First-principles data

At the DFT-PBEsol level, TiVNb2O8 (space group Immm) shows a Poisson's ratio from the Hill-averaged bulk and shear moduli of 0.310, a polycrystalline P-wave velocity of 8.317 km/s, a S-wave velocity of the polycrystalline material of 4.363 km/s and a Debye temperature Θ_D from the average sound velocity of 655.3 K.